Calculated properties

1. Mg2SnGeP4 (I-4), mobile holes (h⁺): r2SCAN+SOC max. power factor/τ (Seebeck magnitude ≥ 100 μV/K, T = 300 K) 16 ×10¹⁰ W/(m K² s)
2. Sc6S5 (C2/m): r²SCAN plasma frequency 2.4 eV, rms electron speed at EF 0.30 ×10⁶ m/s, N_↑(EF) + N_↓(EF) 0.47 per eV per atom, electron–phonon coupling constant λ 0.36, electron-phonon coupling parameter for transport 0.37, energy below which phonons contribute 50% of the transport coupling constant λtr 21 meV
3. CdBeSe2 (I-42d), calculated at 600 K: r²SCAN κ_lat 3.2 W/m-K, monoisotopic lattice thermal conductivity 3.2 W/m-K, phonon thermal conductivity for a grain size of 100 nm 1.8 W/m-K, lattice contribution to the thermal diffusivity 1.8 mm²/s, constant-volume volumetric heat capacity ρc_v 1.81 MJ/(m³ K), Cv-weighted anharmonic phonon linewidth as % of frequency 2.3
4. KZn2(BO3)Cl2 (R32): r²SCAN (remark: signs depend on the cell's orientation) clamped-ion electro-optic coefficient r11 -0.42 pm/V, clamped-ion electro-optic coefficient r41 0.00 pm/V
5. SrAlSi5O2N7 (P1), holes: r2SCAN+SOC thermoelectric power (TEP) at 600 K with doping of 1e+18 per cubic centimetre 692 μV K⁻¹, thermoelectric power (TEP) at 600 K with doping of 1e+19 per cubic centimetre 494 μV K⁻¹, thermoelectric power (TEP) at 600 K with doping of 1e+20 per cubic centimetre 299 μV K⁻¹, thermoelectric power (TEP) at 600 K with doping of 1e+21 per cubic centimetre 121 μV K⁻¹
6. AgCuHgGeS4 (I-4): r²SCAN avg. on-site spring constant k of Ag 49 N/m, avg. on-site spring constant k of Cu 63 N/m, avg. on-site spring constant k of Hg 58 N/m, avg. on-site spring constant k of Ge 223 N/m, avg. on-site spring constant k of S 136 N/m
7. YGe2 (Cmmm): r²SCAN plasma frequency 3.6 eV, rms electron speed at EF 0.63 ×10⁶ m/s, N_↑(EF) + N_↓(EF) 0.27 per eV per atom, electron–phonon coupling constant λ 0.60, electron-phonon coupling parameter for transport 0.66, energy below which phonons contribute 50% of the transport coupling constant λtr 9.8 meV
8. RbReO4 (I41/a), electrons: HSE06+SOC thermoelectric power (TEP) at 900 K with doping of 1e+18 per cubic centimetre -800 μV K⁻¹, thermoelectric power (TEP) at 900 K with doping of 1e+19 per cubic centimetre -602 μV K⁻¹, thermoelectric power (TEP) at 900 K with doping of 1e+20 per cubic centimetre -404 μV K⁻¹, thermoelectric power (TEP) at 900 K with doping of 1e+21 per cubic centimetre -213 μV K⁻¹
9. Zr5CSb3 (P63/mcm): r²SCAN plasma frequency 2.2 eV, rms electron speed at EF 0.24 ×10⁶ m/s, logarithmic average phonon frequency ω_log 17 meV, coupling-weighted RMS phonon energy 24 meV, λ⟨ω²⟩ 420 meV², phonon energy ħω where cumulative λ(ω) reaches λ/2 15 meV
10. ZnIn2Te3Se (P1): r²SCAN (remark: signs depend on the cell's orientation) second-order nonlinear coefficient d14 -81.5 pm/V, second-order nonlinear coefficient d31 13.3 pm/V, second-order nonlinear coefficient d12 -10.7 pm/V, second-order nonlinear coefficient d32 9.10 pm/V, second-order nonlinear coefficient d11 7.19 pm/V, second-order nonlinear coefficient d23 -6.62 pm/V
11. La4N2Se3 (C2/c): r2SCAN+rVV10 one-dimensional r.m.s. amplitude of vibration of lanthanum atoms at 0 K 0.035 Å, one-dimensional r.m.s. amplitude of vibration of nitrogen atoms at 0 K 0.059 Å, one-dimensional r.m.s. amplitude of vibration of selenium atoms at 0 K 0.044 Å
12. Sr3CaPtO6 (R-3c), calculated at 300 K: r²SCAN upper cut-off frequency enclosing 50% of the integrated spectral thermal conductivity κ(ω) for 100 nm grains 83 cm⁻¹, upper cut-off frequency enclosing 90% of the integrated spectral thermal conductivity κ(ω) for 100 nm grains 184 cm⁻¹
13. PtSnS (Pca21), electrons: HSE06+SOC thermoelectric power (TEP) at 600 K with doping of 1e+18 per cubic centimetre -542 μV K⁻¹, thermoelectric power (TEP) at 600 K with doping of 1e+19 per cubic centimetre -349 μV K⁻¹, thermoelectric power (TEP) at 600 K with doping of 1e+20 per cubic centimetre -182 μV K⁻¹, thermoelectric power (TEP) at 600 K with doping of 1e+21 per cubic centimetre -78 μV K⁻¹
14. Zr2CuGe4 (Cmcm): r2SCAN+SOC (remark: The undoped crystal's own electrons and holes change the coefficient by 10 μV/K or more up to 10²¹ per cm³ at 300 K, up to 10²¹ at 600 K and up to 10²¹ at 900 K, and the second set's often at heavier doping and lower temperature too. Those values hang on the overlap, and on giving electrons and holes the same relaxation time) undoped conductivity σ along lattice vector c divided by scattering time τ at 300 K 280 ×10¹⁸ per Ω m s, undoped conductivity σ along lattice vector c divided by scattering time τ at 600 K 280 ×10¹⁸ per Ω m s, undoped conductivity σ along lattice vector c divided by scattering time τ at 900 K 270 ×10¹⁸ per Ω m s
15. Hf2(AsO4)2(SO4) (Cc): r²SCAN (remark: has imaginary modes) optical permittivity ε_opt 2.78, refraction index 1.67, Δn 0.027, reflectance R (hν < Eg) 0.063, optical polarizability 24.6 Å³ per formula unit, highest polar longitudinal optical phonon frequency 1227 cm⁻¹
16. YRhSi (Pnma): r²SCAN ħω_p,a 2.5 eV, ωp (E ∥ b) 3.5 eV, plasma energy along the c axis 2.8 eV